| Compound | Symmetry | Theory | Remark | Result |
|---|---|---|---|---|
| Co<sub>2</sub>Ge<sub>2</sub>Nb | #139 | DFT (PBEsol) | - | single-crystal elastic constant C33 323.6 GPa; single-crystal elastic constant C44 67.43 GPa; Poisson's ratio from the Hill-averaged bulk and shear moduli 0.323; longitudinal acoustic velocity (polycrystalline average) 5.891 km s⁻¹; polycrystalline transverse sound velocity 3.012 km s⁻¹; Debye temperature from elastic wave velocities 421.5 K |
| MoO<sub>4</sub>Zn<sub>2</sub> | #15 | BEEF-vdW | doubtful: it includes the strain energy of another functional's geometry | E<sub>f</sub> -1.54 eV/atom |